DFT results

compound  space group  case  functional  remark  result
reaction N2* → 2 N* on Si-terminated CoSi2(111) precovered with 16.1 Si per nm²  -  surface cell area 1.12 nm²  RPBE//rev-vdW-DF2  not checked against measurements; the surface itself rearranges; the products may have a lower form, or attract  reaction energy for separately adsorbed reactants and products 1.48 eV
w-GaN:Dy with Dy at 4.17% of cation sites  -  fully relaxed, single Ga46Dy2N48 SQS, single domain  r2SCAN+rVV10  not checked against measurements  stress-form piezoelectric constant (e33) 0.88 C/m2; stress-form piezoelectric constant (e31) -0.46 C/m2; stress-form piezoelectric constant (e15) -0.32 C/m2; e31,f -0.71 C/m2
amorphous 4:1:1 indium-gallium-zinc oxide  -  O atom (bonded to 4 In; 2.71 Å from the defect) at an O vacancy (charge +2; the missing O was bonded to 3 In and 1 Ga; nearest metals In at 2.2 Å, In at 2.3 Å, In at 2.4 Å, Ga at 2.4 Å and In at 3.1 Å)  DFT-r2SCAN  such values missed their lab check; a learned potential made the glass  ¹⁷O quadrupolar coupling constant C_Q 3.48 MHz; electric field gradient asymmetry parameter 0.49
β-Si3N4  P6_3/m, #176  interstitial P diffusion, path: the lowest for long-range travel along one line, charge -1  DFT-PBEsol  not checked against measurements  lowest principal value of the migration dipole tensor, P_saddle − ⟨P_ground⟩ with the ground state averaged over its orientations (positive when it dilates the lattice) -12.3 eV; middle eigenvalue of ΔP = P_saddle − ⟨P_ground state⟩, with ⟨ ⟩ the average over orientations (positive for lattice expansion) 0.6 eV; maximum eigenvalue of the elastic dipole difference P_saddle − ⟨Pgs⟩, with ⟨ ⟩ the average over orientations (positive = expansive) 3.7 eV
gas-phase ion-pair formation e⁻ + HfEtCl2 → HfCl2⁻ + C2H5⁺ + e⁻  -  -  B2GP-PLYP-D3(BJ)//ωB97X-D3(BJ)  not checked against measurements  thermochemical threshold at 0 K 9.65 eV
isolated neutral Te–Tl diatomic system  -  lowest electronic state found, positive when Tl carries the partial positive charge  scalar-relativistic r2SCAN  -  electric dipole moment at an internuclear distance of 0.4 Å -2.44 D; electric dipole moment at an internuclear distance of 0.45 Å 0.10 D; electric dipole moment at an internuclear distance of 0.5 Å 0.11 D; electric dipole moment at an internuclear distance of 0.6 Å -0.63 D; electric dipole moment at an internuclear distance of 0.7 Å -1.17 D; electric dipole moment at an internuclear distance of 0.8 Å -0.14 D
the reaction BH2OCH(CH2N(CH3)2)(CH3)* → dmap* + BH2* on Cu(111)  -  dmap: 1-dimethylamino-2-propoxide  RPBE//rev-vdW-DF2  not checked against measurements  reaction energy for separately adsorbed reactants and products 0.98 eV
Y-doped antipolar orthorhombic Pbca Hf0.5Zr0.5O2 with 6.25% Y on the cation sites and 1.56% charge-compensating O vacancies on the O sites  -  +1% biaxial strain relative to the polar phase's (001) plane, lowest-energy orientation for this phase, one Hf15Zr15Y2O63 SQS cell  DFT (LDA)  not checked against measurements  shortest cell edge in the pseudocubic setting 4.951 Å; intermediate pseudocubic lattice constant 5.062 Å; pseudocubic long-axis length 5.259 Å
amorphous ternary oxide containing indium and zinc in a mole ratio of 1 to 2  -  O atom (bonded to 4 Zn; 3.59 Å from the defect) at an O vacancy holding one H (charge -1; as H on metal; the missing O was bonded to 1 In and 3 Zn; nearest metals In at 1.9 Å, Zn at 1.9 Å, Zn at 2.3 Å, Zn at 2.4 Å and Zn at 3.6 Å)  DFT-r2SCAN  not checked against measurements; a learned potential made the glass; it may ionize in a larger cell; metals trap two of the electrons, and in HSE06 such forms are almost never as stable as charge +1; without the cell's charged background, about 0.2 eV higher per unit of positive charge; with the core hole its sign may differ  O 1s binding energy shift in the initial-state approximation, relative to the O mean in the pristine film 0.12 eV; ΔEB(O 1s, initial state) with respect to the same site in the defect-free cell 0.01 eV
amorphous SiO2 with 1.4 free OH per nm²  -  ligand transfer O* + SO2Cl2 → O-SO2Cl* + Cl*, which hands Cl to a top Si atom (originally bonded to 4 O), 1.45 nm² cell  RPBE//r2SCAN+rVV10  not checked against measurements; one patch of a glass that a learned potential made; the site is in a strained three-membered ring; the surface is metastable, as it has a lower form  adsorption energy of the unreacted molecule (negative = exothermic) 0.29 eV; energy change from the separated reactants to the product -0.24 eV; reaction energy from the separated reactants to the product, at the best site found -0.38 eV
porous organosilicate glass (SiCOH) with two methyl groups to three Si (modelled as Si27C18O45H54)  -  one HCl molecule, at one cell's lowest site, centred 2.74 Å from the nearest atom of the undisturbed glass, closest contact H to O 1.79 Å  rev-vdW-DF2 on r2SCAN+rVV10 geometries  not checked against measurements; the glass is a bond-switching model  binding energy of the dissolved species in the host (free gas as zero, negative if bound) -0.44 eV
polar orthorhombic (Pca21) HfO2 with Ce on 6.25% of the cation sites  -  (001) film at -1% biaxial strain, one quasi-random Hf30Ce2O64 cell, uniform polarization reversal through the tetragonal structure  DFT-PBEsol  not checked against measurements  ΔEsw (switching barrier) 66.8 meV per formula unit; E_reversed − E_initial (dopants fixed in place) 2.8 meV per formula unit; spontaneous polarization Ps (half the switched charge along c) 54.6 μC cm⁻²
gas-phase dissociative electron attachment e⁻ + GaMe2(NMe2) → GaMe2⁻ + NMe2  -  -  ωB97M-V//ωB97X-D3(BJ)  not checked against measurements  thermochemical threshold at 0 K 2.42 eV
the gas-phase dissociation AlCl(NEtMe)⁻ → AlCl + NEtMe⁻  -  -  ωB97M-V//ωB97X-D3(BJ)  not checked against measurements  dissociation energy at 0 K 2.95 eV
Al2O3  R-3c, #167  corundum phase, [2-1-10] compression, transverse and shear stresses relaxed  DFT-r2SCAN  on a k-mesh that may miss the band edges  computed bandgap under a compressive strain of 10% 6.89 eV; computed bandgap under a compressive strain of 12% 6.62 eV; computed bandgap under a compressive strain of 13% 6.45 eV; computed bandgap under a compressive strain of 14% 6.03 eV
Ru(cod)(CO)3 adsorbed on Ru(0001)  -  cod: 1,5-cyclooctadiene  detailed balance with unit sticking on r2SCAN+rVV10//rev-vdW-DF2  the same calculation in rev-vdW-DF2 missed its lab check on binding energies; a ligand is bound by another atom than usual  log10 of the desorption rate constant in s⁻¹ at 200 °C -30.4; log10 of the desorption rate constant in s⁻¹ at 300 °C -21.5; log10 of the desorption rate constant in s⁻¹ at 400 °C -15.3
gas-phase dissociation Ru(dmbd)(CO)3 → Ru(dmbd)(CO)2 + CO  -  dmbd: 2,3-dimethylbutadiene  PBE0-D3(BJ)//ωB97X-D3(BJ)  not checked against measurements  bond dissociation energy (BDE) at 0 K 1.84 eV
Rh deposition on the (111) face of Rh via thermal ALD half-cycles of Rh(acac)3 and CH3OH  -  doses: 10 Pa for 2 s then 100 Pa for 10 s, with 5 s purges, acac: acetylacetonate  a mean-field microkinetic model on optB88-vdW//rev-vdW-DF2 (worse than guessing on published processes)  this model missed its lab check; the model has no sink for the precursor's carbon, so any that stays limits growth; no growth of Rh, with solid C favoured; that may be false, as this functional puts deposition too far uphill; not yet steady  net Rh growth per cycle at 100 °C 0.00 atoms/nm²
amorphous In-Ga-Zn oxide (In:Ga:Zn = 2:1:1)  -  O atom (bonded to 1 In and 2 Ga at 1.84 to 2.19 Å), defect-free, quenched sample 6  DFT-r2SCAN  such values missed their lab check; a learned potential made the glass  ¹⁷O quadrupolar coupling constant C_Q 5.12 MHz; electric field gradient asymmetry parameter 0.88
Si  -  substitutional Zn paired with substitutional B (Zn_Si–B_Si), charge 0, spin 1/2, about Cs symmetry, nucleus: Si with 3 Si at 2.33 to 2.36 Å and 1 Zn at 2.34 Å, 4.02 Å from the atom with the most spin  DD-PBE0 on HSE06 geometries  the ground state is unsure; probably depends on the cell's size  N↑ − N↓ in the atom's Voronoi cell 0.005 electrons
amorphous phase of InGaZnO4 (270 K/ps quench)  -  O atom (neighbours Zn at 1.89 Å (which has 4 O), Zn at 1.94 Å (4 O), Zn at 2.12 Å (5 O), In at 2.14 Å (5 O)), undefected host, quenched structure no. 4, broadening width 1 eV, energies corrected to reproduce the experimental peak in ZnO  LAK with a full core hole on r2SCAN geometries  such values missed their lab check; a learned potential made the glass  photon energy at which the O K-edge absorption cross section first reaches 0.25 Mb 531.59 eV; O K-edge XAS centroid (528–548 eV) 538.66 eV; oxygen K-edge absorption peak energy (1st of 2 peaks) 533.9 eV; O K-edge NEXAFS peak energy (2nd peak out of 2) 538.6 eV
FeSi-type CoSi  -  geometry optimized at the r²SCAN level  DFT-r2SCAN  -  G/A (ballistic) across (001) 0.0652 ×10¹⁵ S/m²; G/A (ballistic) across (110) 0.0656 ×10¹⁵ S/m²; G/A (ballistic) across (111) 0.0670 ×10¹⁵ S/m²
NiAs-type NiBi  -  geometry optimized at the r²SCAN level  r2SCAN with spin–orbit coupling  -  mean Fermi velocity vF 6.54 ×10⁵ m/s
amorphous ternary oxide containing gallium and zinc in a mole ratio of 1 to 5  -  Zn atom (neighbours O at 1.93, 1.95, 1.96 and 2.00 Å; nearest metal Ga at 2.96 Å; 2.84 Å from the defect) at an O vacancy (charge +1; the missing O was bonded to 1 Ga and 2 Zn; nearest metals Ga at 1.8 Å, Zn at 1.9 Å, Zn at 2.6 Å, Zn at 2.8 Å and Zn at 2.9 Å)  HSE06 on r2SCAN geometries  not checked against measurements; a learned potential made the glass; the isotropic part lacks core polarization; this form is never the stable one in HSE06  isotropic value of the ⁶⁷Zn hyperfine A tensor -8.1 MHz; ⁶⁷Zn hyperfine principal value (smallest in magnitude) -7.5 MHz; ⁶⁷Zn hyperfine tensor eigenvalue of second-largest magnitude -8.3 MHz; largest-magnitude principal value of the ⁶⁷Zn hyperfine tensor -8.5 MHz
gas-phase dissociative electron attachment e⁻ + SiCpCl → SiCp⁻ (rearranged) + Cl  -  -  ωB97M-V//ωB97X-D3(BJ)  not checked against measurements; a ground state's spin is unsure  thermochemical threshold at 0 K 3.95 eV
reaction Mo((CH3)3CN)2(N(CH3)2)2(g) + 7/2 CH3OH(g) → Mo(s) + 4 HN(CH3)2(g) + 7/2 CO(g) + 4 CH4(g)  -  -  r2SCAN+rVV10//rev-vdW-DF2  this method missed its lab check, putting depositions too far uphill  reaction energy (electronic) 2.72 eV; reaction free energy at 200 °C with each gas at 1 bar -2.63 eV; reaction free energy at 300 °C with each gas at 1 bar -3.63 eV; reaction free energy at 400 °C with each gas at 1 bar -4.62 eV
amorphous 3:1:2 indium-gallium-zinc oxide  -  In atom (bonded to 6 O at 2.07 to 2.36 Å), sample 6, generated by quenching, no defect introduced  DFT-r2SCAN  such values missed their lab check, which had only other elements; a learned potential made the glass  ¹¹⁵In nuclear quadrupole coupling constant (C_Q) 138 MHz; electric field gradient asymmetry parameter 0.72
interstitial O in amorphous In-Ga-Zn oxide (In:Ga:Zn = 1:1:2)  -  at a site where it rests at charge 0 as a peroxide ion, with O bonded to Ga at 1.93 Å, In at 2.19 Å, and O bonded to In at 2.07 Å, Zn at 2.20 Å, Fermi level at the conduction band minimum, against ½O2  DD-PBE0  a learned potential made the glass; not checked against measurements, and a related check on crystals missed; a single hole may be bound too weakly; one site in one model  charged-state formation energy (q = -1) 0.03 eV
gas-phase electron-impact dissociative ionization e + SiClI2 → SiClI⁺ + I + 2e  -  -  PBE0-D3(BJ)//ωB97X-D3(BJ)  not checked against measurements  thermochemical threshold at 0 K 10.66 eV
amorphous In-Ga-Zn oxide (In:Ga:Zn = 5:1:3)  -  O atom (bonded to 2 In, 1 Ga and 1 Zn; 2.82 Å from the defect) at an O vacancy holding two H (charge +2; as one H on metal and a hydroxyl; the missing O was bonded to 3 In and 1 Ga; nearest metals Ga at 1.8 Å, In at 2.3 Å, In at 2.3 Å, In at 2.3 Å and In at 3.5 Å)  DFT-r2SCAN  such values missed their lab check; a learned potential made the glass  ¹⁷O quadrupolar coupling constant C_Q 2.29 MHz; electric field gradient asymmetry parameter 0.41
reaction W(CH3)6(g) + 2 SiH2I2(g) → WSi2(s) + 6 CH3(g) + 4 HI(g)  -  -  r2SCAN+rVV10//rev-vdW-DF2  this method missed its lab check, putting depositions too far uphill  reaction energy (electronic) 8.03 eV; reaction free energy at 200 °C with each gas at 1 bar 2.52 eV; reaction free energy at 300 °C with each gas at 1 bar 1.53 eV; reaction free energy at 400 °C with each gas at 1 bar 0.55 eV
unimolecular decomposition RuI(CO)2⁻ → CO + RuI(CO)⁻ in vacuum  -  -  ωB97M-V//ωB97X-D3(BJ)  not checked against measurements; unsure, as CCSD(T) disagrees  dissociation energy at 0 K 1.97 eV